Calculated properties

Task: estimate the HSE06 result for interstitial Ti in diamond cubic Si (Fd-3m) (charge +1, spin 3/2, about Td symmetry, nucleus: Si with 4 Si at 2.33 to 2.36 Å, 4.8 Å from the atom with the most spin, mean of 4 alike) (remark: the isotropic part lacks core polarization).
Answer: ²⁹Si A-tensor principal component of least magnitude -8.91 MHz, middle principal silicon-29 HFC value by magnitude -8.91 MHz and largest-magnitude principal value of the ²⁹Si hyperfine tensor -9.69 MHz